Computed values

Compound & Case & Theory & Remark & Result \\
\hline
polar orthorhombic (Pca21) HfO2 with Sn on 6.25% of the cation sites & (001) film at -2% biaxial strain, one quasi-random Hf30Sn2O64 cell, uniform polarization reversal with oxygen crossing the cation planes, through Pbcm & r²SCAN+rVV10 & - & volume per cation site (TS) 31.97 Å3; calculated band gap E$_g$ (at the transition state) 4.41 eV \\
Al,Ti-codoped polar orthorhombic (Pca2_1) Hf$_{0.5}$Zr$_{0.5}$O$_2$ with Al on 6.25% and Ti on 3.12% of the cation sites and compensating vacancies on 1.56% of the O sites & zero stress, single Zr$_{15}$Hf$_{14}$Al$_2$TiO$_{63}$ SQS cell, homogeneous polarization switching with polar and spacer layers interchanged & r²SCAN+rVV10 & - & volume per cation site (TS) 33.18 Å3; calculated band gap E$_g$ (at the transition state) 3.53 eV \\
polar orthorhombic (Pca21) Hf0.5Zr0.5O2 with Y on 6.25% of the cation sites and Ta on 6.25% of the cation sites & clamped to the polar phase's (001) plane at -2% biaxial strain, in its own lowest orientation, one quasi-random Hf14Zr14Y2Ta2O64 cell & r²SCAN+rVV10 & - & volume per cation 33.61 Å3; mean biaxial stress (tension positive) -0.8 GPa \\
rs-ZnO with 8.33% La and 4.17% charge-compensating vacancies on the cation sites & zero pressure, one Zn$_{42}$La$_4$O$_{48}$ SQS & r²SCAN+rVV10 & - & volume per cation 20.71 Å3 \\
Ca/Nb co-substituted Pca2₁ ZrO$_2$ (Ca on 6.25% of cation sites, Nb on 12.5% of cation sites) & zero stress, single Zr$_{26}$Nb$_4$Ca$_2$O$_{64}$ SQS, homogeneous polarization switching via Pbcm, O ions crossing the cation planes & r²SCAN+rVV10 & - & volume per cation site (TS) 33.19 Å3; calculated band gap E$_g$ (at the transition state) 3.28 eV \\
layered hexagonal (held flat) GaN with Mg on 25% of the cation sites and Ge on 25% of the cation sites & stress-free, one quasi-random Ga24Mg12Ge12N48 cell & r²SCAN+rVV10 & - & volume per cation 22.15 Å3; c/a ratio 1.345 \\
Pbcn-phase HfO$_2$ with Mg and Ta substituting 6.25% and 12.5% of the cations, respectively & zero pressure, one Hf$_{26}$Ta$_4$Mg$_2$O$_{64}$ SQS & r²SCAN+rVV10 & - & volume per cation 35.79 Å3 \\
Sr-doped polar orthorhombic ZrO$_2$ (Pca2₁) with Sr on 6.25% of cation sites and charge-compensating vacancies on 3.12% of O sites & (001) film, +2% biaxial strain, Zr$_{30}$Sr$_2$O$_{62}$ SQS cell, homogeneous polarization switching via Pbcm with O crossing the cation planes & r²SCAN+rVV10 & - & volume per cation site (TS) 34.46 Å3; calculated band gap E$_g$ (at the transition state) 3.64 eV \\
Er-doped polar orthorhombic Hf$_{0.5}$Zr$_{0.5}$O$_2$ (Pca2₁) with Er on 6.25% of cation sites and charge-compensating vacancies on 1.56% of O sites & (111) film, -2% biaxial strain, Hf$_{15}$Zr$_{15}$Er$_2$O$_{63}$ SQS cell, homogeneous polarization switching via Pbcm with O crossing the cation planes & r²SCAN+rVV10 & 4f levels left out & volume per cation site (TS) 32.53 Å3; calculated band gap E$_g$ (at the transition state) 3.75 eV \\
Nd-doped polar orthorhombic ZrO$_2$ (Pca2₁) with Nd on 6.25% of cation sites and charge-compensating vacancies on 1.56% of O sites & film constrained in plane to the (001) net of the polar phase, biaxially strained by -2%, own lowest-energy orientation, alloy modeled by one Zr$_{30}$Nd$_2$O$_{63}$ SQS & r²SCAN+rVV10 & - & volume per cation 34.36 Å3; mean biaxial stress (tension positive) -1.0 GPa \\
zinc blende ZnO with Al on 12.5% of the cation sites and compensating vacancies on 6.25% of the cation sites & stress-free, one quasi-random Zn39Al6O48 cell & r²SCAN+rVV10 & - & volume per cation 22.89 Å3 \\
Pbcn-phase Hf$_{0.5}$Zr$_{0.5}$O$_2$ with Zn and W substituting 6.25% and 6.25% of the cations, respectively & zero pressure, one Hf$_{14}$Zr$_{14}$Zn$_2$W$_2$O$_{64}$ SQS & r²SCAN+rVV10 & - & volume per cation 36.20 Å3 \\
rock salt GaN with Be on 16.7% of the cation sites and Si on 16.7% of the cation sites & stress-free, one quasi-random Ga32Be8Si8N48 cell & r²SCAN+rVV10 & - & volume per cation 17.79 Å3 \\
La-doped polar orthorhombic Hf$_{0.75}$Zr$_{0.25}$O$_2$ (Pca2₁) with La on 12.5% of cation sites and charge-compensating vacancies on 3.12% of O sites & zero stress, single Hf$_{21}$Zr$_7$La$_4$O$_{62}$ SQS cell, homogeneous polarization switching with polar and spacer layers interchanged & r²SCAN+rVV10 & the band's highest image may be no saddle & volume per cation site (TS) 35.24 Å3; calculated band gap E$_g$ (at the transition state) 3.83 eV \\
wurtzite AlN alloyed with Ca and Sn at 25% and 25% of the cation sites, respectively & zero pressure, one Al$_{24}$Ca$_{12}$Sn$_{12}$N$_{48}$ SQS & r²SCAN+rVV10 & - & volume per cation 26.14 Å3; c/a ratio 1.577; mean internal coordinate u 0.3866 \\
ferroelectric Pca21-phase ZrO$_2$ with uncompensated V_O (3.12% of O sites) & (001) film, 0% biaxial strain, Zr$_{32}$O$_{62}$ supercell, uniform switching with O crossing the cation planes via Pbcm & r²SCAN+rVV10 & - & volume per cation site (TS) 32.61 Å3; calculated band gap E$_g$ (at the transition state) 1.89 eV \\
Lu-doped polar orthorhombic HfO$_2$ (Pca2₁) with Lu on 6.25% of cation sites and charge-compensating vacancies on 1.56% of O sites & (111) thin film under +2% biaxial strain, one quasirandom Hf$_{30}$Lu$_2$O$_{63}$ supercell & r²SCAN+rVV10 & - & volume per cation 34.14 Å3; d$_{polar}$, anion average, referenced to fluorite sites 0.251 angstrom; mean biaxial stress (tension positive) 6.7 GPa \\
layered hexagonal phase of AlN containing indium at 8.33% and gadolinium at 8.33% of the cation sites, constrained to stay flat & zero pressure, one Al$_{40}$In$_4$Gd$_4$N$_{48}$ SQS & r²SCAN+rVV10 & - & volume per cation 21.61 Å3; c/a ratio 1.289 \\
polar orthorhombic (Pca21) HfO2 with Gd on 6.25% of the cation sites and compensating vacancies on 1.56% of the O sites & (111) film at +2% biaxial strain, one quasi-random Hf30Gd2O63 cell, lowest unconstrained path found for polarization reversal in 32 formula units & r²SCAN+rVV10 & 4f levels left out & volume per cation site (TS) 33.94 Å3; calculated band gap E$_g$ (at the transition state) 3.85 eV \\
tetragonal Hf$_{0.5}$Zr$_{0.5}$O$_2$ in P42/nmc with Sr at 3.12% of the cation sites, compensating O vacancies at 1.56% and non-compensating O vacancies at 3.12% of the O sites & zero pressure, one Zr$_{16}$Hf$_{15}$SrO$_{61}$ SQS & r²SCAN+rVV10 & the tetragonal cell is distorted, and is tetragonal only on average & volume per cation 33.38 Å3 \\
Ti-substituted Pbca Hf$_{0.75}$Zr$_{0.25}$O$_2$ (antipolar orthorhombic), Ti/(all cations) = 3.12% & zero pressure, one Hf$_{23}$Zr$_8$TiO$_{64}$ SQS & r²SCAN+rVV10 & - & volume per cation 32.91 Å3 \\
polar orthorhombic (Pca21) Hf0.5Zr0.5O2 with Ga on 12.5% of the cation sites and compensating vacancies on 3.12% of the O sites & (111) film at 0% biaxial strain, one quasi-random Hf14Zr14Ga4O62 cell, uniform polarization reversal with oxygen crossing the cation planes, through Pbcm & r²SCAN+rVV10 & includes an atom's hop to another site & volume per cation site (TS) 32.61 Å3; calculated band gap E$_g$ (at the transition state) 4.05 eV \\
wurtzite GaN alloyed with Be and Hf at 8.33% and 8.33% of the cation sites, respectively & unstressed, one Ga$_{40}$Be$_4$Hf$_4$N$_{48}$ SQS, uniform polarity inversion across the flat-layer hexagonal state & r²SCAN+rVV10 & - & volume per cation site (TS) 22.33 Å3; saddle-point c/a ratio 1.440; calculated band gap E$_g$ (at the transition state) 1.87 eV \\
polar orthorhombic (Pca21) HfO$_2$ with La on 12.5% of the cation sites and compensating vacancies on 3.12% of the O sites, with the dopants filling adjacent cation planes in turn, normal to the polar phase's b axis & mechanically free, Hf$_{28}$La$_4$O$_{62}$ cell, lowest of the unconstrained pathways found for reversing the polarization of 32 formula units & r²SCAN+rVV10 & - & volume per cation site (TS) 34.64 Å3; calculated band gap E$_g$ (at the transition state) 4.01 eV \\
Mg-doped polar orthorhombic Hf$_{0.75}$Zr$_{0.25}$O$_2$ (Pca2₁) with Mg on 3.12% of cation sites and charge-compensating vacancies on 1.56% of O sites & zero pressure, one Hf$_{23}$Zr$_8$MgO$_{63}$ SQS & r²SCAN+rVV10 & - & volume per cation 33.29 Å3; d$_{polar}$, anion average, referenced to fluorite sites 0.275 angstrom \\
layered hexagonal AlN, held flat, with Zr substituted on 6.25% of cation sites and 2.08% of cation sites left vacant for charge compensation & epitaxially strained to the (0001) plane of the wurtzite phase at -3% biaxial strain, single Al$_{44}$Zr$_3$N$_{48}$ SQS & r²SCAN+rVV10 & - & volume per cation 18.82 Å3; c/a ratio 1.525; mean biaxial stress (tension positive) -49.1 GPa \\
gallium and vanadium co-doped ZrO$_2$, antipolar orthorhombic phase (Pbca), at 9.38% and 9.38% of cation sites, respectively & zero pressure, one Zr$_{26}$Ga$_3$V$_3$O$_{64}$ SQS & r²SCAN+rVV10 & - & volume per cation 32.98 Å3 \\
Be-doped polar orthorhombic Hf$_{0.5}$Zr$_{0.5}$O$_2$ (Pca2₁) with Be on 3.12% of cation sites and charge-compensating vacancies on 1.56% of O sites & (111) epitaxial film, +2% biaxial strain, alloy modeled by one Zr$_{16}$Hf$_{15}$BeO$_{63}$ SQS, polarization reversal of 32 formula units along the lowest path found without constraints & r²SCAN+rVV10 & the saddle is unconfirmed & volume per cation site (TS) 34.09 Å3; calculated band gap E$_g$ (at the transition state) 4.40 eV \\
polar Pca2₁ ZrO$_2$ with anion-site N at 3.12% and charge-compensating O vacancies at 1.56% of the O sites & (001) film strained -2% biaxially, Zr$_{32}$O$_{61}$N$_2$ model cell, uniform switching in which each polar layer turns spacer and each spacer turns polar & r²SCAN+rVV10 & - & volume per cation site (TS) 33.13 Å3; calculated band gap E$_g$ (at the transition state) 3.41 eV \\
La-doped polar orthorhombic ZrO$_2$ (Pca2₁) with La on 6.25% of cation sites and charge-compensating vacancies on 1.56% of O sites & (111) film, -2% biaxial strain, Zr$_{30}$La$_2$O$_{63}$ SQS cell, homogeneous polarization switching via Pbcm with O crossing the cation planes & r²SCAN+rVV10 & - & volume per cation site (TS) 33.30 Å3; calculated band gap E$_g$ (at the transition state) 3.73 eV \\
Zn-doped polar orthorhombic Hf$_{0.5}$Zr$_{0.5}$O$_2$ (Pca2₁) with Zn on 3.12% of cation sites and charge-compensating vacancies on 1.56% of O sites & (001) layer under equibiaxial strain of 0%, one Zr$_{16}$Hf$_{15}$ZnO$_{63}$ special quasi-random cell, domain-wall-free polarization reversal through the tetragonal phase & r²SCAN+rVV10 & - & volume per cation site (TS) 33.55 Å3; calculated band gap E$_g$ (at the transition state) 4.36 eV \\
sphalerite-structure GaN:(Mg,Ta) with 4.17 at.% Mg and 2.08 at.% Ta relative to all cations & zero pressure, one Ga$_{45}$Mg$_2$TaN$_{48}$ SQS & r²SCAN+rVV10 & - & volume per cation 22.87 Å3 \\